Computed values

PBE run on PtNiGe2 (Pmn21), +1% uniaxial strain along [001] finished: mean atomic volume = 15.5 Å³ per atom
PBE run on Ba2TiNbO6 (P4/mmm, #123) finished: mean atomic volume = 13.5 Å³ per atom